| formula | symmetry | case | method | result |
|---|---|---|---|---|
| UTaC2 | R-3m, no. 166 | - | DFT (r2SCAN) | formation energy from the elements -0.60 eV per atom |
| Cs4KGeAs3 | Pnma | - | hybrid DFT (HSE06) | magnetic moment 0.00 Bohr magnetons per atom |
| Mg2HfTiN4 | R-3m, no. 166 | - | DFT (r2SCAN) | incompressibility 205 GPa |
| Hg2Ni3TeO8 | P4332, no. 212 | - | r²SCAN+U | mass per unit volume 7.98 g/cc; E_hull (compound itself excluded from the hull) 10 meV atom⁻¹ |
| Rb2SnCl2F2 | Pnma | (201) surface | r²SCAN+rVV10 | specific surface energy 0.21 J/m^2 |
| V2S5 | Fdd2, no. 43 | - | DFT (r2SCAN) | reflectivity at 58.4 nm (TDDFT) 6.9 %; reflectivity at 30.4 nm (TDDFT) 0.05 %; TDDFT absorption depth at 58.4 nm 17.3 nm; TDDFT absorption depth at 30.4 nm 184.1 nm |
| YSi3 | I4/mmm | - | DFT (r2SCAN) | incompressibility 93 GPa |
| Zr10Al9C16 | P63/mmc | - | DFT-PBEsol | mass per unit volume 5.30 g/cc; E_hull (compound itself excluded from the hull) 0 meV atom⁻¹; electronic DOS g(EF) 0.08 per eV per atom |
| Zn4W4Mo3N14 | P-6m2, no. 187 | - | DFT (r2SCAN) | incompressibility 304 GPa |
| SrCaNi2H6 | P4/mmm, no. 123 | - | DFT (r2SCAN) | lowest plasma energy ħω_p over all polarisations 4.88 eV; ωp,mid/ωp,max (principal values) 1; solar absorptance of a flat surface 42 %; visible light transmittance of a film 200 nm thick 4 %; plasmonic figure of merit −ε′/ε″ at 555 nm 0.00; reflectivity at 555 nm 14 % |
| Ga4V2O11 | P21/c, no. 14 | - | DFT (r2SCAN) | incompressibility 64 GPa |
| La6Ag3ZnIn3Se16 | R3c, no. 161 | - | r²SCANh | calculated minimum vertical gap between the valence and conduction bands 2.73 eV; mass per unit volume 5.98 g/cc; E_hull (compound itself excluded from the hull) 54 meV atom⁻¹ |